Calculated properties

Task: estimate the MACE-MPA-0 (machine-learned potential) result for NaAg3HfTe4 (space group P-43m).
Answer: modulus of rigidity (Hill average) 4.59 GPa, Young's modulus E in the Hill approximation 12.99 GPa, C11 36.94 GPa, C12 20.66 GPa, C44 3.06 GPa and VRH Poisson's ratio 0.417